First-principles data

B2 PdIn by PBE => cell volume per atom 18.0 Å3/atom